Calculated properties

According to RPBE on r²SCAN geometries, one impact of a neutral 25 eV Xe atom on bare Si(100) p(2x2) slab with tilted dimers (incident along the normal, aimed at a point 0.1 Å from the highest Si atom, on a line that passes 0.10 Å from Si at the top and 1.82 Å from Si 1.4 Å below the top, slab at 0 K) (remark: not checked against measurements; the slab is thin for this impact; not converged with the k-mesh; one trajectory, not a mean) has a lasting energy change (of the relaxed slab and whatever left it, at rest, over the untouched slab and the free projectile) of 5.59 eV.